Hf1 Ru1 Zr4 [No. 123] by r2SCAN => cell volume per atom 21.1 A^3/atom